Crystal & System & Method & Remark & Result \\
\hline
the reaction SiClI3* → SiClI2* + I* on Ni/Si-terminated NiSi(111) & - & rev-vdW-DF2 & not checked against measurements & reaction energy at infinite separation of the adsorbed species -1.85 eV \\
CH$_2$CCH* → CH$_2$C* + CH* on Al-terminated θ-CuAl$_2$(001) & - & RPBE//rev-vdW-DF2 & not checked against measurements & reaction energy at infinite separation of the adsorbed species 0.05 eV \\
acac(ads) + CH$_3$OH(ads) → Hacac(ads) + CH$_3$O(ads) on Ru(0001) & Hacac: acetylacetone (enol), acac: acetylacetonate & optB88-vdW//rev-vdW-DF2 & not checked against measurements & reaction energy at infinite separation of the adsorbed species -0.09 eV \\
the reaction Ti(N(CH3)2)* + H* → Ti* + HN(CH3)2* on N/Ti-terminated TiN(100) & - & r2SCAN+rVV10//rev-vdW-DF2 & this method puts whole depositions too far uphill & reaction energy at infinite separation of the adsorbed species 1.00 eV \\
(110)-oriented Si with an otherwise H-saturated surface & reaction Si2Cl6(g) → SiCl3* + SiCl3* (dissociative adsorption) at two bonded surface atoms (bare Si and bare Si), 1.25 nm² cell & r2SCAN+rVV10 & not checked against measurements & reaction energy ΔE (separated reactants → product) -1.89 eV \\
amorphous Ta$_2$O$_5$ with 4.7 OH/nm² & reaction Hf(NMe2)4 → HfC8H24N4(H2)* (in which the surface's O-H bond parts, with what it took from the surface in brackets; Hf(NMe2)4 = tetrakis(dimethylamido)hafnium) at a full inhibitor layer of bis(dimethylamino)dimethylsilane (bound by SiMe2(NMe2)2 + H* → SiC4H12N* + C2H7N; 3.1 per nm²), less one molecule per cell,, 1.27 nm² cell & ωB97M-V//r2SCAN+rVV10 & not checked against measurements; one patch of a glass that a learned potential made; the slab has a lower form & reaction energy from the separated reactants to the adsorbed products -2.37 eV \\
the reaction Mo(PhEt)2* + O* → Mo(cyclo[C(CHCH3)CHCHCHCHCH])(PhEt)* + OH* on Mo(321) & PhEt: ethylbenzene & r2SCAN+rVV10//rev-vdW-DF2 & this method puts whole depositions too far uphill; close to its periodic image, so may depend on the cell's size & reaction energy at infinite separation of the adsorbed species -0.09 eV \\
hydrogenated amorphous silicon carbide (a-SiC:H, 42 at.% H, Si$_{40}$C$_{44}$H$_{60}$ cell) & reaction Si-C + H2 → Si-H + H-C of one molecule with one Si-C bond, at one 1.97 Å bond picked for a low transition state, with the attacked Si bonded to 3 C and 1 Si, and the leaving C to 2 H and 2 Si at angles of 103°, 110° and 130° to the bond & r2SCAN on r2SCAN+rVV10 geometries & the same calculation in r2SCAN+rVV10 missed its lab check on reaction energies; the glass is a bond-switching model & E(product) − E(empty glass) − E(free molecule) -0.25 eV \\
fluorinated alpha-Al$_2$O$_3$(0001), 15.3 F/nm² & ligand transfer F* + AlCl(CH3)2 → Cl* + AlF(CH3)2, which hands Cl to a top Al atom (originally bonded to 3 O and 3 F; already with 2 Cl in place of as many F), 1.37 nm² cell & ωB97M-V//r2SCAN+rVV10 & not checked against measurements; a surface atom is also pulled from its site; the product has a lower form & energy of the separated products relative to the separated reactants 1.77 eV; energy change on desorption of the gaseous product 1.62 eV \\
SiHF$_2$* → SiHF* + F* on the Si-terminated tetragonal MoSi$_2$(112) surface & - & r2SCAN+rVV10//rev-vdW-DF2 & not checked against measurements & reaction energy at infinite separation of the adsorbed species -0.28 eV \\
bond scission in adsorbed SiCl$_2$I yielding SiCl$_2$* + I* on the Si/Ti-terminated (131) plane of the C54 polymorph of TiSi$_2$ (Miller indices for a < b < c) & - & r2SCAN+rVV10//rev-vdW-DF2 & not checked against measurements & reaction energy at infinite separation of the adsorbed species -1.18 eV \\
amorphous HfO$_2$ with 6.7 OH/nm² & reaction O-H* + Hf(NMe2)4 → O-Hf(NMe2)3* + HNMe2 (Hf(NMe2)4 = tetrakis(dimethylamido)hafnium) at a full inhibitor layer of trimethoxy(propyl)silane (bound by Si(nPr)(OMe)3 + H* → SiC5H13O2* + CH4O; 2.5 per nm²), less one molecule per cell,, 1.19 nm² cell & r2SCAN+rVV10 & not checked against measurements; one patch of a glass that a learned potential made & reaction energy from the separated reactants to the adsorbed products -0.89 eV; reaction energy to the fully separated products, referenced to the separated reactants -0.34 eV \\